{"compound": "Sn₂MgO₃", "system": "isolated sheet, +4% uniaxial strain along a shortest lattice vector, other dimensions held", "method": "DFT (LDA)", "electron effective mass [m_e]": 0.87}